Calculated properties

At the HSE level, Mo on Ga's site in wurtzite GaN (P63mc) (charge +2, spin 1/2, about Cs symmetry, nucleus: Ga with 4 N at 1.92 to 2.03 Å, 3.22 Å from the atom with the most spin, mean of 2 alike) shows a nuclear quadrupole coupling constant (NQCC) of gallium-69 of 29.3 MHz, a quadrupolar asymmetry parameter η<sub>Q</sub> of 0.29, a Voronoi spin population of the atom of 0.010 electrons, a s contribution to the site's PAW-sphere spin magnetisation of 0.004 electrons, a p-orbital spin population in the atom's PAW sphere of 0.007 electrons and an atomic d spin population ρ<sub>d</sub> (PAW sphere) of 0.001 electrons. According to LAK on r2SCAN geometries, the nearest metal to an H on metal at an O vacancy holding one H (charge -1; with two electrons trapped on metals) in InGaZnO<sub>4</sub> (amorphous, quench rate = 3 K/ps) (remark: such values missed their lab check, which had only other elements; a learned potential made the glass; some sites may ionize in a larger cell; most sites are probably less stable than at charge +1) has a mean magnitude of the ¹¹⁵In quadrupolar coupling constant C_Q over 6 sites where that atom is In of 280 MHz, a min. absolute ¹¹⁵In QCC (C_Q, 6 In sites) of 169 MHz, a highest absolute value of C_Q(¹¹⁵In) across 6 sites occupied by indium of 353 MHz and a SD (1σ) of abs(C_Q) for ¹¹⁵In over 6 In sites of 67 MHz. According to RPBE//r2SCAN+rVV10, the reaction Co* + 2 Cl* + HBr(g) → CoClBr(g) + HCl(g) at the added Co atom (originally bonded to 4 Cl) on CoCl<sub>2</sub>(10-14) + 1 CoCl<sub>2</sub> unit (1.49 nm² cell) (remark: r2SCAN+rVV10 missed its lab check on which materials etch; its electronic state is in doubt) has a total reaction energy per atom removed of 0.20 eV. At the r2SCAN+rVV10 level, adsorbed magnesocene on an adsorbate-free Pd(111) surface (coverage 0.95 per nm², reacted: split into MgC5H5 (on Pd) and C5H5 (on Pd), 5 Mg-C bonds opened) shows a nonlocal correlation contribution to the adsorption energy (dispersion) of -0.92 eV. At the optB88-vdW on rev-vdW-DF2 geometries level, an ordered monolayer of the amine C4H11N (R-NH2 → RNH2*, R = butyl) on wurtzite ZnO, clean (10-10) surface (4.47 molecules per nm², 3 per cell) (remark: not checked against measurements) shows an average reaction energy per adsorbate (uncoated surface and gas as reference, negative = favourable) of -1.73 eV. According to rev-vdW-DF2, an ordered monolayer of the phosphonic acid C18H39O3P (R-PO(OH)2 → RPO3H* + ½ H2, R = octadecyl) on pristine Al(111) (remark: not checked against measurements; a thicker slab binds a little more weakly; a small difference, which magnifies errors) has a grafting energy per additional molecule between grafting densities of 3.63 and 4.15 nm⁻² (negative = favourable) of -3.2 eV and a grafting energy per additional molecule between grafting densities of 4.15 and 4.84 nm⁻² (negative = favourable) of -3.8 eV. According to RPBE, B diffusion along the Σ9 (221)[1-10] symmetric tilt grain boundary in fcc Ir (remark: the same calculation in r2SCAN missed its lab check) has an E<sub>seg</sub> relative to the most stable bulk Ir site (negative = bound) of -1.55 eV. At the r2SCAN-D4//ωB97X-D3(BJ) level, the protonolysis reaction Ti(CH<sub>3</sub>)Cl<sub>3</sub>(g) + CH<sub>3</sub>OH(g) → Ti(CH<sub>3</sub>O)Cl<sub>3</sub>(g) + CH<sub>4</sub>(g) (remark: the same calculation in ωB97M-V missed its lab check on transition metals' reaction enthalpies) shows a ΔH<sub>rxn</sub> at 298 K of -185.3 kJ/mol. At the r2SCAN+rVV10 level, α-quartz SiO2(10-10) with 7.6 vicinal silanols per nm², after replacing 0.8 OH per nm² by F (1.31 nm² cell) shows a number of severed backbonds in the slab cell of 0. At the HSE level, an O atom (bonded to 2 Si at 1.64 to 1.66 Å and 1 Hf at 2.64 Å; 3.7 Å from the defect's centre; 1.1 Å into the amorphous SiO2 from the interface) at an O vacancy with added 2 H (charge 0; 0.3 Å into the amorphous SiO2 from the interface) in a stack of m-HfO<sub>2</sub>(001) on a-SiO<sub>2</sub> (remark: one small model of the interface; atoms move off their sites) shows a ground-state IAO charge of O of -0.90 e. At the harmonic transition-state theory on r2SCAN+rVV10//rev-vdW-DF2 level, Rh(acac)(CO)<sub>2</sub>(a) → Rh(CO)<sub>2</sub>(a) + acac(a) on Si-covered Rh(211), 4.5 Si per nm² (1.78 nm² cell, acac: acetylacetonate) (remark: the same calculation in rev-vdW-DF2 missed its lab check on clean surfaces' barriers; the saddle has no imaginary mode on a rigid slab; an earlier saddle may be higher; the slab's lower magnetic state isn't used; may be too fast, as any rise to the separated fragments isn't counted) shows a log10 of the forward rate coefficient in s⁻¹ at 200 °C of 3.0, a log10 of the forward rate coefficient in s⁻¹ at 300 °C of 4.7, a log10 of the forward rate coefficient in s⁻¹ at 400 °C of 5.8 and a log10 γ at 300 °C, γ = reaction probability per gas-surface collision of 0.0. At the r²SCAN level, La substituting for Zn in ordered Mg<sub>0.125</sub>Zn<sub>0.875</sub>Se (F-43m) (an ordered alloy, on the 4b site with 4 Se neighbours at a mean 2.47 Å) shows a Bader charge of the La atom in charge state +1 of 1.84 e.